Simulation summary

We ran HSE06 on the N_O defect in tetragonal HfSiO₄ (#141) (net spin 1 μB at charge +2 and 0 μB at charge +1, in a metastable form at charge +1) (remark: one charge is never the lowest (negative U); the same atoms are lower as another defect; such barriers missed their lab check, and real ones can be far lower) and found that its classical capture barrier from the configuration-coordinate curves (hole capture at charge +1) is 0.01 eV and its Marcus capture barrier (hole capture at charge +1) is 0.00 eV.
We ran harmonic transition-state theory on optB88-vdW//rev-vdW-DF2 on the reaction SiH2Cl2* → SiHCl2* + H* on Ni/Si-terminated NiSi(111) precovered with 1.9 (Cp) per nm² (1.54 nm² cell) (remark: the same calculation in rev-vdW-DF2 missed its lab check on clean surfaces' barriers; getting through the layer probably has a higher barrier; no saddle, as the path falls straight to the products) and found that its log10 of the backward rate constant in s⁻¹ (300 °C, per site at unit coverages) is -0.5 and its log10 of the reaction probability per collision from the gas (300 °C, if the layer doesn't block it) is -0.3.
We ran r²SCAN on the Li_Ga–In_Ga complex in monoclinic Ga₂O₃ (charge -2, on the Ga site with 6 O at 1.94 to 2.07 Å) (remark: such values missed their lab check, which had only other elements) and found that its initial-state Ga 2p binding-energy shift from the perfect crystal (one atom 2.6 Å from the defect's centre) is -1.00 eV, its initial-state Ga 2p binding-energy shift from the perfect crystal (one atom 2.7 Å from the defect's centre) is -0.99 eV, its initial-state Ga 2p binding-energy shift from the perfect crystal (one atom 3.9 Å from the defect's centre) is -0.98 eV and its initial-state Ga 2p binding-energy shift from the perfect crystal (one atom 4.1 Å from the defect's centre) is -0.61 eV.
We ran HISS on a near-interface Ga dangling bond (3 × N back bonds) with SH added, Si₃N₄ on polar GaN faces (0.6 Å into the GaN from interface 1, the Ga face, (0001), of GaN against Si3N4) (remark: one site in one model; the site was built around H, so may be tight; a lower structure may be missing; the passivant also bonds to other atoms; a nearby site is lower; a lower state of another sort isn't counted; the defect moves or rebonds away from this site; its depth differs with its charge; not checked against measurements) and found that its passivation reaction energy (negative if exothermic) exchanging atoms with orthorhombic S8 and H2 molecules (Fermi level at mid-gap of GaN) is -0.25 eV and its passivation reaction energy (negative if exothermic) from H2S, releasing 1/2 H2 (Fermi level at mid-gap of GaN) is 0.25 eV.
When an O atom (bonded to 2 Ga and 1 Zn at 1.85 to 1.92 Å) in a-In–Ga–Zn–O with cation ratio In:Ga:Zn = 1:3:2 (defect-free, quenched sample 8) is calculated with r²SCAN with semicore states (remark: such values missed their lab check; a learned potential made the glass), the quadrupole coupling C_Q of ¹⁷O is 5.78 MHz.
When Fe on Hf's site in free-standing monolayer 1T-HfSe2 is calculated with HSE06 (remark: depends on the cell's size; a hybrid suits the metal reservoir poorly; not checked against measurements), the formation energy when neutral (from bcc Fe and hcp Hf) is 4.29 eV.
When gaseous SOF4 (name: thionyl tetrafluoride) is calculated with G0W0@ωB97X-D3(BJ)//ωB97X-D3(BJ), the binding energy of occupied level 1 (counted from the highest, with levels of like energy grouped) is 13.6 eV, the binding energy of occupied level 2 (counted from the highest, with levels of like energy grouped) is 14.8 eV, the binding energy of occupied level 3 (counted from the highest, with levels of like energy grouped) is 15.8 eV, the binding energy of occupied level 4 (counted from the highest, with levels of like energy grouped) is 16.4 eV, the binding energy of occupied level 5 (counted from the highest, with levels of like energy grouped) is 16.9 eV and the binding energy of occupied level 6 (counted from the highest, with levels of like energy grouped) is 18.4 eV.
When the Hᵢ–Al_Ti complex in rutile (TiO₂) (charge -1, spin 1/2, about C1 symmetry, nucleus: Ti with 6 O at 1.87 to 2.05 Å, 2.89 Å from the atom with the most spin) is calculated with HSE06, the net spin on the atom (in its Voronoi cell) is 0.064 electrons, the net s spin on the atom (in its PAW sphere) is 0.001 electrons and the net d spin on the atom (in its PAW sphere) is 0.064 electrons.
When polar o-Hf₀.₅Zr₀.₅O₂ co-doped with cation-site Y (12.5%) and anion-site F (6.25%) (stress-free, one quasi-random Hf14Zr14Y4O60F4 cell, uniform polarization reversal through the tetragonal structure) is calculated with r²SCAN+rVV10 (remark: this method missed its lab check; the tetragonal structure is distorted; real films switch at far lower fields), the intrinsic coercive field from the path's steepest slope (forward) is 11.3 MV/cm and the intrinsic coercive field from the path's steepest slope (backward) is 11.4 MV/cm.
When the La_Hf–C_O complex in monoclinic HfO₂ (on the O site with 3 Hf neighbours at a mean 2.08 Å, net spin 0 μB at charge +3 and 1 μB at charge +2) is calculated with r²SCAN (remark: it has rearranged away from the named sites; such values missed their lab check), the relaxation energy (charge +3, from the geometry of charge +2) is 1.42 eV, the Huang Rhys factor (charge +3, from the geometry of charge +2) is 34, the effective phonon energy (charge +3, along the +3/+2 configuration coordinate) is 37 meV, the relaxation energy (charge +2, from the geometry of charge +3) is 1.24 eV, the Huang Rhys factor (charge +2, from the geometry of charge +3) is 30 and the effective phonon energy (charge +2, along the +3/+2 configuration coordinate) is 37 meV.
When an O atom (bonded to 3 Ga at 1.81 to 1.96 Å) in amorphous Ga-Zn oxide (Ga:Zn = 2:1) (defect-free, quenched sample 7) is calculated with r²SCAN with semicore states (remark: such values missed their lab check; a learned potential made the glass), the quadrupole coupling C_Q of ¹⁷O is 5.11 MHz.
We ran r²SCAN+rVV10 on Me2NSiH3 on a clean Ni(100) surface (coverage 1.04 per nm², reacted: split into SiC2H6N (on Ni) and 3 × H (on Ni), 3 Si-H bonds opened) and found that its net Bader charge on the adsorbate's original atoms is -0.17 e, its work function change on adsorption is -0.83 eV and its magnitude of the adsorbate's Hirshfeld spin moment is 0.13 μB.
When the V_O–Sr_Zr complex in monoclinic ZrO₂ (charge +1, spin 1/2, on the O site with 3 Zr at a mean 2.09 Å, about C1 symmetry, nucleus: Zr with 7 O at 2.04 to 2.19 Å, 2.17 Å from the atom with the most spin) is calculated with DD-PBE0 on HSE06 geometries (remark: this charge is never the stable one; the isotropic part lacks core polarization), the axial ⁹¹Zr hyperfine coupling b (A∥ = a + 2b) is -0.74 MHz.
When thermal CoSi ALD on the Co/Si termination of CoSi(100) with an added H₂ pulse after each Co(iPr-dad)2/SiH₄ sequence (doses: 10 Pa for 2 s then 100 Pa for 10 s then 100 Pa for 10 s, with 5 s purges, iPr-dad: 1,4-diisopropyl-1,4-diazabutadiene) is calculated with a mean-field microkinetic model on rev-vdW-DF2 (worse than guessing on published processes) (remark: this model missed its lab check; the model has no sink for the precursor's carbon, so any that stays limits growth; self-limited growth, off the film's composition, with solid SiC favoured), the net Co growth per cycle (200 °C) is 0.99 atoms/nm².
We ran PBEsol on an SnS-type monolayer of PbGeS₂ (Ge and S above, Pb and S below) (in a form with no polar shift, on its own relaxed lattice) (remark: not checked against measurements) and found that its energy relative to the polar form is 87.82 meV per 4-atom cell.
When the aqueous cleavage of the Si-H bond of SiF3-H by HF with H3O⁺ (3 further explicit waters, etchant at 1 mol/L, its parts already together, associative path) is calculated with ωB97M-V/SMD//B3LYP-D4 (remark: this method missed its lab check; the change with temperature is unreliable), the Gibbs energy barrier at 80 °C (largest rise from the reactants or any minimum reached first) is 81.8 kJ/mol and the log10 of the Eyring rate per bond in s⁻¹ (80 °C, 1 mol/L of preassociated etchant) is 0.8.
When a 5-atom rhenium nucleus on the clean AlN(101̄0) surface (lowest heaped or upright form) is calculated with r²SCAN+rVV10, the shortest Re-Re distance within the cluster is 2.26 Å, the shortest distance to a surface N atom is 2.17 Å, the net Bader charge on the cluster is 0.14 e, the net Hirshfeld spin moment on the cluster is 0.1 μB and the adhesion energy against the free cluster frozen in this shape (positive if bound) is 9.51 eV.
When the aqueous conversion of [Ce(C2F3O2)(H2O)8]²⁺ (tricapped trigonal prismatic, doublet, ligand bound by 1 carboxyl O) to [Ce(C2F3O2)(H2O)7]²⁺ (dodecahedral, doublet, ligand bound by 1 carboxyl O) (balanced by liquid water; ligand, in any protonation state: trifluoroacetate) is calculated with r²SCAN-D4/SMD//B3LYP-D4 with no outer waters (remark: not checked against measurements; Ce's f orbital was held fixed, which can move it by several kJ/mol), the standard Gibbs energy change at 25 °C is 0.1 kJ/mol.
When a Hf atom (bonded to 4 N, and to 3 N of the surface) of intact adsorbed Hf(NEtMe)4 on β-Si₃N₄ (0001) surface without adsorbates (coverage 0.67 per nm²) is calculated with r²SCAN ΔSCF on r²SCAN+rVV10 geometries (remark: not checked against measurements; the surface is metastable, as it has a lower form; partly dissociated, with a bond stretched by over 18%; less sure, as electrons probably drifted into a level that the hole pulls down; less sure for a transition metal in a compound), the core-level Hf 4f7/2 binding-energy shift (relative to Hf bonded to 4 N in gaseous Hf(NEtMe)4) is 1.99 eV and the final-state (screening) part of the Hf 4f7/2 shift (relative to Hf bonded to 4 N in gaseous Hf(NEtMe)4) is -1.23 eV.
We ran RPBE//r²SCAN+rVV10 on the etch step (*O)SiF3 + CF2(g) → SiF3-CF2-*O (CF2 inserting into the Si-O back bond; once the site has reacted with 2 HF) on a-SiO₂ with 4.1 F atoms/nm² (at a site with one Si that starts bonded to F at 1.56, F at 1.57, F at 1.57 and O at 1.60 Å, whose 1.60 Å bond breaks, 1.45 nm² cell) (remark: r2SCAN+rVV10 missed its lab check on barriers; one patch of a glass that a learned potential made; one site of one small amorphous model; the surface is metastable, as it has a lower form) and found that its activation barrier (from the adsorbed state) is 1.46 eV, its transition-state energy (relative to the separated reactants) is 1.60 eV, its reverse barrier is 1.18 eV and its overall barrier (largest rise from any state to a later one) is 1.60 eV.
We ran r²SCAN+rVV10 on the Pd_Cd defect in cubic ordered Mg₀.₇₅Cd₀.₂₅Te (#215) (an ordered alloy) and found that its Bader charge of the Pd atom (defect charge -1) is -0.07 e and its Bader charge of the Pd atom (defect charge -2) is -0.30 e.
When the decomposition of the OH adsorbate to H and O adatoms on mixed Hf/N-terminated HfN(100) is calculated with rev-vdW-DF2 (remark: not checked against measurements), the reaction energy (each species adsorbed separately) is 0.21 eV.
We ran transition-state theory on r²SCAN+rVV10 on Mo/Ir(111) (single adatom, B step, triangular microfacet) (remark: this method missed its lab check on barriers; the adatom is metastable, as it's lower once it enters or rearranges the surface) and found that its rate per path of hopping on the terrace (25 °C) is 550 s⁻¹.
When hexagonal ZnO (#186) (wurtzite structure, in uniaxial strain normal to (0001), lateral lattice held) is calculated with r²SCAN (remark: not checked against measurements), the ideal strength in uniaxial strain (first peak of the true stress) is 23.7 GPa, the engineering tensile strain at the peak stress is 13.5 % and the ratio of the ideal strength to the longitudinal modulus is 0.108.
When an O atom (bonded to 2 In and 1 Ga at 1.92 to 2.15 Å) in amorphous indium gallium oxide with an atomic In:Ga ratio of 1:2 (defect-free, quenched sample 7) is calculated with LAK on r²SCAN geometries (remark: such values missed their lab check; a learned potential made the glass), the quadrupole coupling C_Q of ¹⁷O is 3.94 MHz.
When the Niᵢ defect in α-Al₂O₃ (charge +2, spin 1, about S6 symmetry, nucleus: Al with 6 O at 1.83 to 2.03 Å, 3.69 Å from the atom with the most spin, mean of 6 alike) is calculated with DD-PBE0 on HSE06 geometries, the quadrupole coupling eQVzz/h of ²⁷Al is 2.79 MHz and the net spin on the atom (in its Voronoi cell) is 0.002 electrons.
We ran r²SCAN on HSE06 geometries on the V_O–V_O complex in zircon-type ZrSiO₄ (charge +1, spin 1/2, about C2v symmetry, nucleus: Zr with 7 O at 2.05 to 2.25 Å, 3.7 Å from the atom with the most spin, mean of 2 alike) (remark: hardly checked against measurements for such a metal; the orbital term is left out, and may be large; the isotropic part lacks core polarization; in a test radical the isotropic part was over 25% off the all-electron value) and found that its axial ⁹¹Zr hyperfine coupling b (A∥ = a + 2b) is -5.40 MHz.
We ran ωB97X-D3(BJ) on the TS for gas-phase protolytic ligand exchange between HfCl₄ and (CH₃)₂NNH₂ forming Hf(CH₃N(CH₃)NH)Cl₃ with release of HCl (singlet path) and found that its Hf-Cl distance (breaking bond) is 3.12 Å, its Hf-Cl Mayer bond order (breaking bond) is 0.23, its H-N distance (breaking bond) is 1.75 Å, its H-N Mayer bond order (breaking bond) is 0.10, its Hf-N distance (forming bond) is 2.08 Å and its Hf-N Mayer bond order (forming bond) is 1.20.
We ran r²SCAN on HSE06 geometries on the Zr_Ga defect in zinc-blende GaP (charge -1, spin 1, about Td symmetry, nucleus: Ga with 4 P at 2.33 to 2.37 Å, 3.91 Å from the atom with the most spin, mean of 12 alike) and found that its net spin on the atom (in its Voronoi cell) is 0.024 electrons.
We ran PBEsol on r²SCAN geometries on Mg on Ir's site in IrO2 (P42/mnm) (rich limits set by the pure elements or spontaneous vacancies, ignoring other compounds) (remark: not checked against measurements) and found that its solution energy (Ir-rich, Mg from bulk Mg) is -3.93 eV and its solution energy (O-rich, Mg from bulk Mg) is -6.59 eV.
We ran r²SCAN ΔSCF on r²SCAN+rVV10 geometries on a C atom (in C2H4O2; bonded to 3 H and C) of reacted acetic acid (inserted into a surface Si-Si bond) on clean Si(111) 2×2, adatom/rest-atom reconstructed (coverage 0.65 per nm²) (remark: not checked against measurements; the real surface's full reconstruction is left out; other products may be lower) and found that its core-level C 1s binding-energy shift (relative to C bonded to 3 H and C in gaseous AcOH) is -2.59 eV, its initial-state part of the C 1s shift (relative to C bonded to 3 H and C in gaseous AcOH) is -0.40 eV and its final-state (screening) part of the C 1s shift (relative to C bonded to 3 H and C in gaseous AcOH) is -2.19 eV.
We ran binary-encounter-Bethe (BEB) theory on Hartree-Fock orbitals with an ωB97M-V threshold on gaseous IF4 (name: iodine tetrafluoride) (remark: this method missed its lab check) and found that its peak total electron-impact ionization cross section is 7.17 Å².